| Formula | Space group | Functional | Formation energy [eV/atom] |
|---|---|---|---|
| Li2Ni2TeO6 | C2/m | r2SCAN+U | -1.59 |